Calculations on Ar migration by the interstitial mechanism in RhSi in Pnma (at rest Ar takes a site of Si and pushes that atom out) with DFT-r2SCAN (remark: not checked against measurements; the small cell strains the interstitial, raising its energy; the small cell strains the saddle, raising its energy; a lower path may have been missed) yield a migration barrier for diffusion in three dimensions (without zero-point energy) of 1.73 eV and a migration barrier for diffusion in three dimensions (with zero-point energy) of 1.72 eV. Calculations on Cl migration by the interstitial mechanism in Nb2N in P-31m (at rest Cl takes a site of N and pushes that atom out) with RPBE on rescaled r2SCAN geometries (remark: not checked against measurements; the lowest interstitial has a host atom off its site, which may take a high barrier to reach; in the undisturbed crystal it would dissolve less, bind to vacancies more strongly and perhaps move faster; the small cell strains the saddle, raising its energy; reaching this path from the most stable site may cost more) yield a migration barrier for diffusion in three dimensions (without zero-point energy) of 2.55 eV and a migration barrier for diffusion in three dimensions (with zero-point energy from r2SCAN) of 2.55 eV.